With PBEsol, we obtain for cubic YPtBi [F$\bar{4}$3m] (uniaxial strain ε = -0.8% along [001]) a density of 11.18 g cm⁻³, a nearest-neighbor distance averaged over all atoms of 2.876 angstrom, a shortest center-to-vertex distance in the Pt coordination polyhedron of 2.876 angstrom, a longest center-to-vertex distance in the Pt coordination polyhedron of 2.876 angstrom and a mean transverse normal strain of 0.248 %.

With PBEsol, we obtain for tetragonal MgSnSTe [P4/mmm] a density of 5.034 g cm⁻³, a nearest-neighbor distance averaged over all atoms of 2.885 angstrom, an a of 4.080 angstrom, a c-axis length of 5.998 angstrom and an average nearest-neighbor distance at the 6-coordinate Mg site of 2.923 angstrom.

With PBEsol, we obtain for trigonal Cd$_{4}$SSe$_{2}$Te [P3m1] (P3m1 atomic arrangement with 10% mixed pairs) a density of 5.537 g cm⁻³, a nearest-neighbor distance averaged over all atoms of 2.628 angstrom, an a of 4.330 angstrom and a c-axis length of 28.34 angstrom.

With PBE, we obtain for TiNbC2 [P4/mmm] a density of 6.360 g cm⁻³, a nearest-neighbor distance averaged over all atoms of 2.200 angstrom, an a of 3.127 angstrom, a c-axis length of 4.399 angstrom and an average nearest-neighbor distance at the 6-coordinate Ti site of 2.208 angstrom.

With PBE, we obtain for orthorhombic HfSnSi$_{4}$Ge$_{6}$ [C222] a density of 4.795 g cm⁻³, a nearest-neighbor distance averaged over all atoms of 2.473 angstrom, an a of 5.640 angstrom, a unit cell dimension b of 18.41 angstrom, a c-axis length of 5.638 angstrom and an average nearest-neighbor distance at the 4-coordinate Hf site of 2.639 angstrom.

Calculations on cubic LaScFe$_{4}$ [F$\bar{4}$3m] (uniaxial strain ε = +3% along [001]) with PBEsol yield a density of 7.521 g cm⁻³, a nearest-neighbor distance averaged over all atoms of 2.614 angstrom, a shortest center-to-vertex distance in the Fe coordination polyhedron of 2.461 angstrom, a longest center-to-vertex distance in the Fe coordination polyhedron of 2.545 angstrom and a mean transverse normal strain of -1.031 %.

Calculations on hexagonal AlPN$_{2}$ [P$\bar{6}$m2] with PBE+D3(BJ) yield a density of 2.933 g cm⁻³, a nearest-neighbor distance averaged over all atoms of 1.814 angstrom, an a of 3.142 angstrom, a c-axis length of 5.691 angstrom and an average nearest-neighbor distance at the 3-coordinate P site of 1.814 angstrom.

Calculations on trigonal NbWAl$_{10}$ [P312] with PBEsol yield a density of 4.846 g cm⁻³, a nearest-neighbor distance averaged over all atoms of 2.757 angstrom, an a of 4.923 angstrom, a c-axis length of 8.924 angstrom and an average nearest-neighbor distance at the 12-coordinate W site of 2.793 angstrom.